{"compound": "LiSi2P3", "space_group": "Imm2", "method": "PET-MAD-S 1.6 (machine-learned potential)", "volume [Å³ per atom]": 19.1}
{"compound": "rhombohedral Al₂B₃P₄N", "space_group": "R3m", "method": "HSE06", "density of states within about 0.2 eV of the Fermi level [states/eV per atom]": 0.031}
{"compound": "monoclinic ordered CuGaSeTe₀.₅S₀.₅", "space_group": "C2", "method": "HSE06", "highest zone-centre vibration of the computed cell [cm⁻¹]": 327.7, "energy of mixing from CuGaSeTe and CuGaSeS in the I212121 structure [meV/atom]": 4.879}
{"compound": "tetragonal CaSc₂Cu₃", "space_group": "P4/mmm", "method": "HSE06", "bulk modulus [GPa]": 64}